Compound, Space group, Case, Theory, Energy of formation of singly positively charged hydrogen with the Fermi energy at the hydrogen donor level [eV]
strontium orthotellurate, No. 14, H(i), "derived from HSE06, and from the study of a defect (r2SCAN, against HSE06's band edges)", 2.22
LBO (LiB3O5), Pna21, interstitial H, "derived from HSE06, and from the study of a defect (r2SCAN, against HSE06's band edges)", 2.19
In2O6W, No. 19, H(i), "derived from HSE06, and from the study of a defect (r2SCAN, against HSE06's band edges, with one trapped carrier's self-interaction removed), and from the study of a defect (r2SCAN, against HSE06's band edges)", 0.76
BaO7Si3, No. 40, H(i), "derived from HSE06, and from the study of a defect (r2SCAN, against HSE06's band edges)", 1.99
AlO6Y3, No. 36, H(i), "derived from HSE06, and from the study of a defect (r2SCAN, against HSE06's band edges)", 1.85
indium borate, No. 163, H(i), "derived from HSE06, and from the study of a defect (r2SCAN, against HSE06's band edges)", 2.30
SrAuO2, C2/m, interstitial H, "derived from HSE06, and from the study of a defect (r2SCAN, against HSE06's band edges)", 0.79